Within RPBE, diffusive transport of argon in the bulk of ruthenium (remark: the same calculation in r2SCAN missed its lab check) is found to have a migration barrier of the pair of substitutional Ar and a vacancy on Ru sites of 2.87 eV.